| Compound | Symmetry | Case | Theory | Remark | Result |
|---|---|---|---|---|---|
| gaseous CH3CHF2⁺ | - | doublet, cation of: 1,1-difluoroethane | ωB97X-D3(BJ) | - | length of the shortest C-H bond 1.088 Å; max. C-H bond distance 1.104 Å; carbon–carbon distance 1.862 Å; R_C–F 1.282 Å |
| ordered Hf₀.₅Zr₀.₅O₂ | Pc, #7 | vacant Zr site (Va_{Zr}), polar orthorhombic phase, Hf and Zr in alternate (001) planes, charge -1, spin 1/2, about C1 symmetry, nucleus: Hf with 7 O at 2.02 to 2.39 Å, 2.39 Å from the atom with the most spin | DD-PBE0 on HSE06 geometries | the state is in doubt; the isotropic part lacks core polarization | isotropic component of the ¹⁷⁷Hf hyperfine tensor -3.02 MHz; ¹⁷⁷Hf anisotropic hyperfine parameter b (A∥ = a + 2b) 1.19 MHz |